First-principles data

Ba<sub>3</sub>SiS<sub>5</sub> (Pnma), calculated at 600 K by r2SCAN+rVV10 => cubic force at classical thermal amplitudes (% of harmonic) 26, percentage contribution of four-phonon processes to the scattering of heat-carrying phonons 14, percentage of κ<sub>lat</sub> carried by phonon coherences 32
ZrOSe (P2<sub>1</sub>3) by r²SCAN => peak electromechanical coupling k² of the shear thickness mode 1.1 %, highest e<sub>31</sub>,f under substrate clamping 0.39 C/m², maximum harvesting FOM (e<sub>31</sub>,f)²/(ε_0ε_r) 0.89 GPa
Ba<sub>2</sub>GaSbO<sub>6</sub> (Fm-3m), calculated at 300 K by r²SCAN => phonon frequency at 50% of cumulative κ<sub>lat</sub> (grain size 100 nm) 101 1/cm, phonon frequency at 90% of cumulative κ<sub>lat</sub> (grain size 100 nm) 333 1/cm
NiPt3 (P4/mmm) by r²SCAN => mean onsite force constant of the nickel atoms 145 N/m, mean onsite force constant of the platinum atoms 183 N/m